Within rev-vdW-DF2//r2SCAN+rVV10, the etch step (*Si)2(*SiCl)SnCl + Cl2(g) → (*Si)(*SiCl)SnCl2 + *SiCl (Cl2 breaking the Sn-Si back bond; Sn in place of the reacting Si atom) on chlorine-passivated Si(100)-2×1 surface with one chlorine atom on each dimer atom (1.18 nm² cell) (remark: r2SCAN+rVV10 missed its lab check on barriers; a higher saddle may lie on the way; a lower path may exist) is found to have an activation energy Ea with respect to the adsorbed reactant state of 0.41 eV, a saddle-point energy relative to the separated-reactant asymptote of 0.20 eV, a ΔE‡_rev of 1.74 eV and an overall activation barrier ΔE‡ (largest uphill difference between any state and a subsequent one) of 0.44 eV.